rhombohedral Bi2Se3 (R-3m), interstitial Ti, with the pure elements as reservoirs by rev-vdW-DF2 with HSE06 band edges (remark: a lower state may be missing; not checked against measurements) → formation energy with the Fermi level at midgap -1.55 eV, favoured charge state with the Fermi energy at the middle of the band gap 4 e
ZrSiO4 (I41/amd), Zn on Si's site, with the pure elements as reservoirs by HSE06 (remark: not checked against measurements) → formation energy with the Fermi level at midgap 6.28 eV, favoured charge state with the Fermi energy at the middle of the band gap -2 e, ΔEf(q = -1) with the Fermi energy at the VBM 11.28 eV, ΔEf(q = -2) with the Fermi energy at the VBM 12.74 eV
trigonal Te (P3121), interstitial Ag, with the pure elements as reservoirs by HSE06 (remark: an unsure finite-size correction; a lower state may be missing; not checked against measurements) → formation energy with the Fermi level at midgap 0.76 eV, favoured charge state with the Fermi energy at the middle of the band gap 1 e, ΔEf(q = +1) with the Fermi energy at the VBM 0.45 eV
zinc-blende AlP (F-43m), Ir on Al's site, with the pure elements as reservoirs by HSE06 (remark: a hybrid suits this metal reservoir poorly; not checked against measurements) → formation energy with the Fermi level at midgap 2.67 eV, favoured charge state with the Fermi energy at the middle of the band gap 0.00 e, ΔEf(q = +2) with the Fermi energy at the VBM 1.35 eV, ΔEf(q = +1) with the Fermi energy at the VBM 1.69 eV, ΔEf(q = 0) with the Fermi energy at the VBM 2.67 eV, ΔEf(q = -1) with the Fermi energy at the VBM 4.24 eV
zinc blende ZnSe, Gd substitutional on Zn, each chemical potential set to the energy per atom of the pure element by r2SCAN with HSE06 band edges (remark: the guest's 4f shell is frozen; not checked against measurements) → formation energy with the Fermi level at midgap -1.77 eV, favoured charge state with the Fermi energy at the middle of the band gap 1 e
ordered Ga0.25Al0.75P (No. 215), Ta substitutional on Ga, ordered alloy, chemical potentials referenced to the elemental phases by r2SCAN with HSE06 band edges (remark: not checked against measurements) → formation energy with the Fermi level at midgap 2.09 eV, favoured charge state with the Fermi energy at the middle of the band gap 1 e
FeSi-type RuSi (P213), interstitial Au, with the pure elements as reservoirs by HSE06 (remark: an unsure finite-size correction; a lower state may be missing; not checked against measurements) → formation energy with the Fermi level at midgap 7.04 eV, favoured charge state with the Fermi energy at the middle of the band gap 0.00 e, ΔEf(q = +1) with the Fermi energy at the VBM 6.80 eV, ΔEf(q = 0) with the Fermi energy at the VBM 7.04 eV, ΔEf(q = -1) with the Fermi energy at the VBM 7.50 eV
MgZnSe2 (P-4m2), interstitial F, an ordered alloy, with the pure elements as reservoirs by rev-vdW-DF2 with HSE06 band edges (remark: a lower state may be missing; not checked against measurements) → formation energy with the Fermi level at midgap -2.98 eV, favoured charge state with the Fermi energy at the middle of the band gap -1 e
tetragonal perovskite barium titanium oxide, Ag interstitial, each chemical potential set to the energy per atom of the pure element by r2SCAN with HSE06 band edges (remark: the perfect host is probably unstable at 0 K; a lower state may be missing; not checked against measurements) → formation energy with the Fermi level at midgap 4.71 eV, favoured charge state with the Fermi energy at the middle of the band gap 2 e
rutile magnesium difluoride (No. 136), Mn substitutional on Mg, each chemical potential set to the energy per atom of the pure element by rev-vdW-DF2 with HSE06 band edges (remark: not checked against measurements) → formation energy with the Fermi level at midgap 3.85 eV, favoured charge state with the Fermi energy at the middle of the band gap 0.00 e
wurtzite cadmium(II) sulfide, Pt substitutional on Cd, each chemical potential set to the energy per atom of the pure element by rev-vdW-DF2 with HSE06 band edges (remark: not checked against measurements) → formation energy with the Fermi level at midgap 2.89 eV, favoured charge state with the Fermi energy at the middle of the band gap 0.00 e
ordered AlSb0.75As0.25 (No. 215), Au substitutional on Al, ordered alloy, chemical potentials referenced to the elemental phases by rev-vdW-DF2 with HSE06 band edges (remark: not checked against measurements) → formation energy with the Fermi level at midgap 1.80 eV, favoured charge state with the Fermi energy at the middle of the band gap -1 e
3R-MoS2 (R3m), Rh on Mo's site, with the pure elements as reservoirs by r2SCAN+rVV10 with HSE06 band edges (remark: not checked against measurements) → formation energy with the Fermi level at midgap 4.07 eV, favoured charge state with the Fermi energy at the middle of the band gap 0.00 e
wurtzite indium mononitride (No. 186), Li substitutional on In, each chemical potential set to the energy per atom of the pure element by HSE06 (remark: an unsure finite-size correction; not checked against measurements) → formation energy with the Fermi level at midgap 1.77 eV, favoured charge state with the Fermi energy at the middle of the band gap 2 e, ΔEf(q = +2) with the Fermi energy at the VBM 1.09 eV
alpha-arsenic(III) selenide, Ir substitutional on As, 4e site, 3 × Se at avg. 2.43 Å, all Δμ = 0 vs. the pure elements by rev-vdW-DF2 with HSE06 band edges (remark: a lower state may be missing; not checked against measurements) → formation energy with the Fermi level at midgap 1.20 eV, favoured charge state with the Fermi energy at the middle of the band gap 0.00 e
ordered Ga0.75Al0.25P (No. 215), La substitutional on Al, ordered alloy, chemical potentials referenced to the elemental phases by HSE06 (remark: a hybrid suits this metal reservoir poorly; not checked against measurements) → formation energy with the Fermi level at midgap 1.06 eV, favoured charge state with the Fermi energy at the middle of the band gap 0.00 e, ΔEf(q = +1) with the Fermi energy at the VBM 0.97 eV, ΔEf(q = 0) with the Fermi energy at the VBM 1.06 eV
ordered In0.75Al0.25As (No. 215), Br substitutional on As, ordered alloy, chemical potentials referenced to the elemental phases by rev-vdW-DF2 with HSE06 band edges (remark: not checked against measurements) → formation energy with the Fermi level at midgap 0.09 eV, favoured charge state with the Fermi energy at the middle of the band gap 2 e
2H-molybdenum(IV) telluride (No. 194), Ge substitutional on Mo, each chemical potential set to the energy per atom of the pure element by r2SCAN+rVV10 with HSE06 band edges (remark: not converged with the cell's size; not checked against measurements) → formation energy with the Fermi level at midgap 3.07 eV, favoured charge state with the Fermi energy at the middle of the band gap 0.00 e
dicopper oxide (No. 224), Re substitutional on Cu, each chemical potential set to the energy per atom of the pure element by r2SCAN with HSE06 band edges (remark: not checked against measurements) → formation energy with the Fermi level at midgap 2.94 eV, favoured charge state with the Fermi energy at the middle of the band gap 1 e
wurtzite cadmium(II) selenide, K substitutional on Cd, each chemical potential set to the energy per atom of the pure element by rev-vdW-DF2 with HSE06 band edges (remark: not converged with the cell's size; not checked against measurements) → formation energy with the Fermi level at midgap 0.60 eV, favoured charge state with the Fermi energy at the middle of the band gap -1 e
ordered Mg0.75Cd0.25Te (No. 215), Hf substitutional on Cd, ordered alloy, chemical potentials referenced to the elemental phases by rev-vdW-DF2 with HSE06 band edges (remark: not checked against measurements) → formation energy with the Fermi level at midgap 1.07 eV, favoured charge state with the Fermi energy at the middle of the band gap 2 e
calcium difluoride (No. 225), P substitutional on Ca, each chemical potential set to the energy per atom of the pure element by HSE06 (remark: not checked against measurements) → formation energy with the Fermi level at midgap 8.24 eV, favoured charge state with the Fermi energy at the middle of the band gap 1 e, ΔEf(q = +3) with the Fermi energy at the VBM -4.72 eV, ΔEf(q = +1) with the Fermi energy at the VBM 3.52 eV, ΔEf(q = 0) with the Fermi energy at the VBM 9.60 eV, ΔEf(q = -1) with the Fermi energy at the VBM 16.02 eV
ordered GeSe0.25S0.75 (No. 2), Sn substitutional on Ge, ordered alloy, Wyckoff position 2i, CN = 3 (S), d_avg = 2.44 Å, Δμ = 0 relative to the pure elements by rev-vdW-DF2 with HSE06 band edges (remark: not checked against measurements) → formation energy with the Fermi level at midgap -0.31 eV, favoured charge state with the Fermi energy at the middle of the band gap 0.00 e
ordered Ga0.5Al0.5Sb (No. 115), Ru interstitial, ordered alloy, chemical potentials referenced to the elemental phases by r2SCAN+rVV10 with HSE06 band edges (remark: a lower state may be missing; not checked against measurements) → formation energy with the Fermi level at midgap 2.11 eV, favoured charge state with the Fermi energy at the middle of the band gap 0.00 e
ordered Hf0.5Zr0.5O2 (No. 65), Be substitutional on Hf, each chemical potential set to the energy per atom of the pure element by r2SCAN with HSE06 band edges (remark: not checked against measurements) → formation energy with the Fermi level at midgap 6.01 eV, favoured charge state with the Fermi energy at the middle of the band gap -2 e
ordered In0.5Al0.5P (No. 115), Ba substitutional on In, each chemical potential set to the energy per atom of the pure element by rev-vdW-DF2 with HSE06 band edges (remark: not converged with the cell's size; not checked against measurements) → formation energy with the Fermi level at midgap 0.85 eV, favoured charge state with the Fermi energy at the middle of the band gap -1 e
Al2SbAs (P-4m2), Ge on Al's site, an ordered alloy, with the pure elements as reservoirs by HSE06 (remark: not checked against measurements) → formation energy with the Fermi level at midgap 1.20 eV, favoured charge state with the Fermi energy at the middle of the band gap 1 e, ΔEf(q = +1) with the Fermi energy at the VBM 0.53 eV, ΔEf(q = 0) with the Fermi energy at the VBM 1.83 eV
rock salt lead monoselenide (No. 225), Mo interstitial, each chemical potential set to the energy per atom of the pure element by rev-vdW-DF2 with HSE06 band edges (remark: a lower state may be missing; not checked against measurements) → formation energy with the Fermi level at midgap 3.14 eV, favoured charge state with the Fermi energy at the middle of the band gap 4 e
galena (lead sulphide) (No. 225), Na substitutional on Pb, each chemical potential set to the energy per atom of the pure element by rev-vdW-DF2 with HSE06 band edges (remark: not checked against measurements) → formation energy with the Fermi level at midgap -1.19 eV, favoured charge state with the Fermi energy at the middle of the band gap -1 e
ordered AlSb0.125As0.875 (No. 216), Fe interstitial, ordered alloy, chemical potentials referenced to the elemental phases by rev-vdW-DF2 with HSE06 band edges (remark: a lower state may be missing; not checked against measurements) → formation energy with the Fermi level at midgap 2.11 eV, favoured charge state with the Fermi energy at the middle of the band gap 1 e
Aurivillius-phase strontium bismuth tantalum oxide (No. 36), C substitutional on Ta, each chemical potential set to the energy per atom of the pure element by r2SCAN with HSE06 band edges (remark: not checked against measurements) → formation energy with the Fermi level at midgap 8.32 eV, favoured charge state with the Fermi energy at the middle of the band gap -1 e
ordered Mg0.125Zn0.875Se (No. 216), Si substitutional on Se, ordered alloy, 16e site, 4 Zn neighbours at a mean 2.47 Å, pure elements as reservoirs by HSE06 (remark: not checked against measurements) → formation energy with the Fermi level at midgap 4.61 eV, favoured charge state with the Fermi energy at the middle of the band gap -1 e, ΔEf(q = +4) with the Fermi energy at the VBM 2.31 eV, ΔEf(q = +2) with the Fermi energy at the VBM 3.05 eV, ΔEf(q = 0) with the Fermi energy at the VBM 4.62 eV, ΔEf(q = -1) with the Fermi energy at the VBM 5.86 eV